Relaxed structures from a DFT study of Y on Al's site next to Zr on Al's site in Al2O3 (R-3c)

They can include metastable forms and reference structures, such as a clean host or a free molecule. Learned potentials proposed many of the starting structures, and made any amorphous part.

A periodic cell (Al74O114YZr, charge -1, net moment 2 μB), relaxed in r2SCAN:
190
Lattice="4.7594 10.9914 -4.332 7.1392 -9.6175 -4.332 -11.8986 -1.3739 -4.332" pbc="T T T"
O -0.814 1.262 -12.053
O -0.724 -1.52 -11.924
O 1.684 0.095 -11.919
Al 0.044 -0.053 -11.091
Al 0.01 -2.76 -10.583
Al 2.386 1.37 -10.599
Y -2.375 1.456 -10.453
O -4.031 -1.253 -9.757
O 0.816 -1.309 -9.769
O 3.306 -0.004 -9.755
O 5.478 1.248 -9.763
O 3.112 2.854 -9.753
O -1.641 -5.393 -9.744
O -3.832 -4.12 -9.739
O 0.93 -4.127 -9.742
O -1.642 -2.891 -9.737
O 3.125 -2.873 -9.736
O 5.48 -1.264 -9.741
O -1.291 -0.223 -9.694
O -4.34 1.267 -9.713
O 0.743 1.261 -9.744
O 0.989 4.151 -9.71
O -3.941 4.199 -9.623
O -1.557 5.513 -9.634
O -1.443 3.068 -9.464
Al -4.716 -5.505 -8.899
Al 0.004 -5.5 -8.907
Al -2.378 -1.414 -8.892
Al 2.409 -1.39 -8.912
Al 7.129 -1.377 -8.906
Al 4.734 2.719 -8.912
Al -4.829 2.795 -8.862
Al -2.372 6.918 -8.886
Al 0.131 2.759 -8.813
Al -4.719 -8.293 -8.447
Al -2.351 -4.118 -8.416
Al 2.381 -4.126 -8.418
Al -4.812 0.011 -8.431
Al 0.023 -0.043 -8.407
Al 4.748 -0.006 -8.433
Al 9.508 -0.038 -8.443
Al 2.41 4.157 -8.414
Al -4.756 8.234 -8.432
Al -2.299 4.18 -8.316
O 8.616 3.882 -7.854
O 8.69 1.371 -7.699
O -0.909 -9.625 -7.59
O -3.07 -8.375 -7.59
O -5.213 -6.751 -7.611
O -0.729 -6.759 -7.581
O 1.454 -5.504 -7.594
O -3.226 -5.447 -7.553
O -5.482 -4.232 -7.573
O -0.709 -4.231 -7.579
O 4.032 -4.236 -7.578
O -3.105 -2.628 -7.583
O 1.653 -2.642 -7.58
O 6.407 -2.647 -7.561
O -5.688 -1.374 -7.588
O 3.84 -1.374 -7.593
O 8.59 -1.397 -7.581
O -3.101 -0.084 -7.628
O 1.661 -0.117 -7.579
O 6.384 -0.139 -7.589
O 4.003 1.474 -7.598
O 6.154 2.727 -7.616
O -3.298 2.75 -7.581
O 1.499 2.766 -7.552
O 4.025 4.015 -7.572
O -7.872 5.602 -7.57
O 1.662 5.625 -7.562
O -5.671 6.853 -7.592
O -3.109 8.137 -7.582
O -0.911 -1.399 -7.535
O -5.518 1.49 -7.537
O -0.691 1.467 -7.548
O -5.525 4.01 -7.54
O -3.092 5.631 -7.535
O -0.902 6.913 -7.528
O -0.675 4.053 -7.429
Zr -7.123 -6.925 -6.794
Al 2.378 -6.892 -6.783
Al 7.087 1.355 -6.781
Al -2.372 -6.87 -6.738
Al 0.01 -2.755 -6.725
Al 9.52 -2.753 -6.728
Al -4.76 -2.738 -6.74
Al 4.748 -2.75 -6.739
Al -7.153 1.373 -6.73
Al -2.365 1.38 -6.74
Al 2.382 1.368 -6.727
Al -4.755 5.493 -6.731
Al 0.026 5.536 -6.689
Al 4.751 5.501 -6.729
Al -2.383 9.613 -6.745
Al 2.36 -9.65 -6.295
Al -0.002 -5.492 -6.267
Al -7.142 -1.368 -6.267
Al -2.367 -1.372 -6.256
Al 2.368 -1.368 -6.271
Al 7.139 -1.379 -6.255
Al -9.512 2.747 -6.259
Al 4.749 2.746 -6.255
Al 7.105 6.905 -6.257
Al -4.707 -5.468 -6.223
Al 4.746 -5.505 -6.246
Al -4.767 2.74 -6.242
Al 0.003 2.775 -6.203
Al -2.367 6.867 -6.238
Al 2.385 6.878 -6.25
O 3.061 -8.168 -5.542
O 3.06 -5.587 -5.469
O 3.29 -2.723 -5.463
O 0.901 9.574 -5.467
O 0.883 -6.885 -5.44
O 5.684 -6.876 -5.42
O -1.622 -5.593 -5.396
O 7.893 -5.61 -5.447
O -8.791 -3.989 -5.413
O -4.005 -3.979 -5.406
O 0.716 -4.004 -5.421
O 5.484 -4.031 -5.381
O -6.209 -2.719 -5.413
O -1.46 -2.746 -5.403
O -8.786 -1.485 -5.425
O -4.025 -1.471 -5.436
O 0.726 -1.48 -5.417
O 5.486 -1.496 -5.412
O -6.418 0.107 -5.426
O -1.652 0.115 -5.419
O 3.086 0.107 -5.416
O 5.598 1.318 -5.442
O -8.592 1.372 -5.417
O -3.834 1.373 -5.424
O 0.922 1.382 -5.405
O -6.418 2.636 -5.405
O -1.652 2.636 -5.398
O 3.106 2.635 -5.41
O -4.025 4.226 -5.412
O 0.749 4.243 -5.362
O 5.437 4.253 -5.4
O -1.45 5.513 -5.373
O 3.285 5.506 -5.403
O 0.74 6.762 -5.395
O 5.462 6.77 -5.412
O 3.109 8.35 -5.415
Al 4.691 -8.293 -4.637
Al -2.368 -4.112 -4.562
Al 2.356 -4.088 -4.603
Al -9.502 -0.011 -4.582
Al -4.766 0.004 -4.597
Al -0.001 0.003 -4.575
Al 4.728 -0.014 -4.58
Al -2.375 4.127 -4.561
Al 2.388 4.122 -4.56
Al 4.757 8.249 -4.57
Al 2.267 -6.872 -4.176
Al -4.749 -2.742 -4.088
Al -0.024 -2.733 -4.084
Al 4.759 -2.73 -4.1
Al -7.147 1.374 -4.097
Al -2.383 1.37 -4.095
Al 2.374 1.378 -4.086
Al 0.007 5.492 -4.06
Al 4.735 5.507 -4.082
O 1.623 -5.383 -3.257
O 3.675 -3.953 -3.331
O -3.101 -2.855 -3.255
O -5.498 -1.263 -3.266
O -0.743 -1.25 -3.26
O 4.024 -1.244 -3.259
O -3.31 -0.015 -3.287
O 1.451 0.003 -3.255
O -5.505 1.255 -3.294
O -0.732 1.268 -3.253
O -3.107 2.859 -3.264
O 1.657 2.859 -3.254
O -0.926 -4.115 -3.24
O 1.576 -2.817 -3.234
O 4.019 1.266 -3.247
O -0.924 4.122 -3.238
O 3.83 4.123 -3.242
O 1.658 5.389 -3.232
Al -2.39 -1.369 -2.423
Al 2.37 -1.366 -2.416
Al 0.006 2.753 -2.411
Al -0.007 0.004 -1.928
O 0.915 -1.362 -1.076
O -1.671 -0.134 -1.128
O 0.766 1.486 -1.124
